Computed values

W2Rh9Zn (P4/mmm, #123) | r2SCAN | lattice constant a 3.829 Å | lattice constant c 11.44 Å
Y2ScZn (P4mm, #99), (110) facet, 4.8 Å film | HSE06 | density of states within about 0.2 eV of the Fermi level 0.707 states/eV per atom
In3GaTe4 (R-3m, #166), (11-20) facet, 6.4 Å film | PBEsol | density of states within about 0.2 eV of the Fermi level 0.253 states/eV per atom
PtAuAg2 (R-3m, #166) | PET-OMat-S (machine-learned potential) | elastic constant C44 23.57 GPa | Poisson's ratio (Hill average) 0.378 | longitudinal speed of sound in a polycrystal 3.492 km/s | transverse speed of sound in a polycrystal 1.545 km/s | elastic Debye temperature 201.7 K
Fe3Sn (Pm-3m, #221), (111) facet, 6.5 Å film | PBEsol | largest spin moment on one atom 2.371 μB
MgCd3Hg4Te8 (Pm), neutral Te vacancy (site 6 of 8), 32-atom cell, from the pure elements | PBEsol | formation energy 2.05 eV
Ti6GeSi2 (P31m, #157), neutral vacancy on the Ti sublattice (4-fold site), 54-atom cell | HSE06 | density of states within about 0.4 eV of the Fermi level 0.483 states/eV per atom
Fe6Co4PdNi (P4mm), Mn substituting for Fe (site 6 of 6), 8.33% Mn | v2-sregTM | density of states within about 0.4 eV of the Fermi level 0.758 states/eV per atom | spin polarisation near the Fermi level -59.84 % | net spin moment of the cell 50.23 μB | largest spin moment on one atom 3.084 μB
Ag2SnS2Se (Cmc21, #36) | PBEsol | volume 24.7 Å³/atom
Np2Rh2In (P4/mbm, #127) | PBEsol | volume 19.9 Å³/atom
PdTeO3 (P21/m), sheet, 2 layers | r2SCAN+rVV10 | mean distance to the nearest neighbour 1.919 Å | height between the outermost atoms 10.56 Å | mean spacing of the layers 6.221 Å
Sc2ZrAlC (P4/mmm, #123), neutral vacancy on the Zr sublattice, 30-atom cell | LDA | density of states within about 0.4 eV of the Fermi level 0.433 states/eV per atom